Calculated properties

[r2SCAN ΔSCF on r2SCAN+rVV10 geometries] uncovered (111) face of copper, Pt atom (in C8H13Pt; bonded to 7 C, and to 3 Cu of the surface) of the adsorbed product of the step Pt(MeCp)Me3 → Pt(MeCp)Me2* + Me*, 1.14 nm⁻² coverage (remark: its lab check passed, but had no case like this; its calibration, in a metal, may not carry over; the product may have lower forms; less sure for a transition metal in a compound): Pt 4f7/2 binding energy (referenced to the Fermi level, calibrated to one measured line) = 72.66 eV
[PBEsol ΔSCF on r2SCAN+rVV10 geometries] uncovered (111) face of platinum, surface Pt atom (bonded to H and 9 Pt; level with the adsorbate-free surface's top heavy atom; one of 3 alike) beside the adsorbed product of the step SiH4 → SiH3* + H*, 0.94 nm⁻² coverage (remark: its lab check passed, but had no case like this; the program warned about the relaxation's electronic state; the product may have lower forms): Pt 4f7/2 binding energy (referenced to the Fermi level, calibrated to one measured line) = 70.83 eV, Pt 4f7/2 core-level shift with respect to the substrate line = -0.24 eV